a-InGaZnO (In:Ga:Zn = 3:1:1), O atom (bonded to 3 In and 1 Zn at 2.07 to 2.22 Å), defect-free, quenched sample 5
functional: DFT (r2SCAN)
remark: such values missed their lab check; a learned potential made the glass
¹⁷O C_Q: 0.84 MHz
electric field gradient asymmetry parameter: 0.11

amorphous Ga-Zn-O with Ga:Zn = 1:1, O atom (bonded to 3 Ga at 1.85 to 1.87 Å), defect-free, quenched sample 5
functional: DFT (r2SCAN)
remark: such values missed their lab check; a learned potential made the glass
¹⁷O C_Q: 5.40 MHz
electric field gradient asymmetry parameter: 0.34

amorphous In-Zn-O with In:Zn = 5:1, O atom (bonded to 3 In and 1 Zn at 1.98 to 2.35 Å), defect-free, quenched sample 5
functional: DFT (r2SCAN)
remark: such values missed their lab check; a learned potential made the glass
¹⁷O C_Q: -2.83 MHz
electric field gradient asymmetry parameter: 0.40

amorphous In-Ga-O with In:Ga = 2:1, O atom (bonded to 3 In and 1 Ga at 1.89 to 2.40 Å), defect-free, quenched sample 8
functional: DFT (r2SCAN)
remark: such values missed their lab check; a learned potential made the glass
¹⁷O C_Q: 1.53 MHz
electric field gradient asymmetry parameter: 0.86

a-InGaZnO (In:Ga:Zn = 5:1:6), O atom (bonded to 2 In and 2 Zn; 2.45 Å from the defect) at interstitial H (charge +1; as a hydroxyl; nearest metals Zn at 2.5 Å, Zn at 2.5 Å, Zn at 2.5 Å, Zn at 2.6 Å and Zn at 2.8 Å)
functional: DFT (r2SCAN)
remark: such values missed their lab check; a learned potential made the glass; includes a lasting rearrangement of the glass
¹⁷O C_Q: -1.95 MHz
electric field gradient asymmetry parameter: 0.62

amorphous In-Ga-O with In:Ga = 3:1, O atom (bonded to 4 In; 2.83 Å from the defect) at an O vacancy holding one H (charge +1; as H on metal; the missing O was bonded to 4 In; nearest metals In at 2.2 Å, In at 2.3 Å, In at 2.3 Å, In at 2.4 Å and In at 3.6 Å)
functional: LAK on r²SCAN geometries
remark: such values missed their lab check; a learned potential made the glass
¹⁷O C_Q: -1.94 MHz

amorphous In-Ga oxide (In:Ga = 1:2), O atom (bonded to 1 In and 2 Ga; 2.83 Å from the defect) at an O vacancy holding one H (charge +1; as H on metal; the missing O was bonded to 1 In and 3 Ga; nearest metals Ga at 1.9 Å, Ga at 1.9 Å, Ga at 2.4 Å, In at 2.7 Å and Ga at 3.2 Å)
functional: HSE06 on r²SCAN geometries
remark: such values missed their lab check; a learned potential made the glass; the sign means little, as η is near 1
¹⁷O C_Q: -5.18 MHz

amorphous In-Ga-Zn oxide (In:Ga:Zn = 10:1:1), O atom (bonded to 2 In and 1 Ga at 1.82 to 2.14 Å), defect-free, quenched sample 7
functional: HSE06 on r²SCAN geometries
remark: such values missed their lab check; a learned potential made the glass
¹⁷O C_Q: -5.31 MHz